First-principles data

formula & system & method & remark & result \\
\hline
clean Cu(111) & reaction Ta(NMe2)5 → Ta(NMe2)4* + NMe2* (Ta(NMe2)5 = pentakis(dimethylamido)tantalum) at a full inhibitor layer of aniline (bound by aniline → C6H6N* + ½ H2; 5.4 per nm²), 1.48 nm² of surface per supercell & r2SCAN+rVV10 & not checked against measurements; a higher saddle may lie on the way; a surface atom is drawn up, over an unknown barrier; an unconfirmed saddle & apparent barrier (transition state vs. separated reactants) 2.41 eV; activation barrier relative to the adsorbed state 3.04 eV; shift of the transition-state energy by the inhibitor, inhibited less uninhibited surface, each at its best site 2.51 eV \\
a-SiO₂ with an OH site density of 4.1 sites/nm² & reaction O-H* + Ru(acac)2(CO)2 → O-Ru(acac)(CO)2* + Hacac (Ru(acac)2(CO)2 = bis(acetylacetonato)dicarbonylruthenium) at a full inhibitor layer of bis(dimethylamino)dimethylsilane (bound by SiMe2(NMe2)2 + H* → SiC4H12N* + C2H7N; 2.1 per nm²), 1.45 nm² of surface per supercell & optB88-vdW//r2SCAN+rVV10 & not checked against measurements; one patch of a glass that a learned potential made; the slab has a lower form; the top may be a constrained point on the way into the layer & apparent barrier (transition state vs. separated reactants) 0.90 eV; shift of the transition-state energy by the inhibitor, inhibited less uninhibited surface, each at its best site 1.42 eV \\
clean Ru(0001) & reaction [C4H6O2]H* + RuO4 → [C4H6O2]ORuO2(OH)* at a full inhibitor layer of butanoic acid (bound by nPrCOOH → C4H7O2* + ½ H2; 6.3 per nm²), 1.57 nm² of surface per supercell & r2SCAN+rVV10 & not checked against measurements; an unconfirmed saddle & apparent barrier (transition state vs. separated reactants) 0.56 eV \\
a-HfO₂ with an OH site density of 6.7 sites/nm² & reaction O-H* + ZrCp(NMe2)3 → O-Zr(C5H5)(NMe2)2* + HNMe2 (ZrCp(NMe2)3 = (cyclopentadienyl)tris(dimethylamido)zirconium) at a full inhibitor layer of aniline (bound by aniline + OH* → C6H6N* + H2O; 4.2 per nm²), 1.19 nm² of surface per supercell & HSE06-D3(BJ)//r2SCAN+rVV10 & not checked against measurements; a surface atom is drawn up, over an unknown barrier; from a constrained structure, not a true saddle; one patch of a glass that a learned potential made & apparent barrier (transition state vs. separated reactants) 1.48 eV; activation barrier relative to the adsorbed state 2.28 eV \\
clean W(110) & reaction TaCl5 → TaCl4* + Cl* at a full inhibitor layer of aniline (bound by aniline → C6H6N* + ½ H2; 2.7 per nm²), 1.48 nm² of surface per supercell & optB88-vdW//r2SCAN+rVV10 & not checked against measurements; an unconfirmed saddle & apparent barrier (transition state vs. separated reactants) -1.10 eV; activation barrier relative to the adsorbed state 0.14 eV; shift of the transition-state energy by the inhibitor, inhibited less uninhibited surface, each at its best site 2.73 eV \\
bare TiN(100) slab & reaction Ru(cymene)(chd) → Ru(cymene)* + chd* (Ru(cymene)(chd) = (1,3-cyclohexadiene)(p-cymene)ruthenium) at a full inhibitor layer of acetylacetone (enol) (bound by Hacac → C5H7O2* + ½ H2; 3.4 per nm²), less one molecule per cell,, 1.78 nm² of surface per supercell & optB88-vdW//r2SCAN+rVV10 & not checked against measurements; from a constrained structure, not a true saddle & apparent barrier (transition state vs. separated reactants) 4.16 eV \\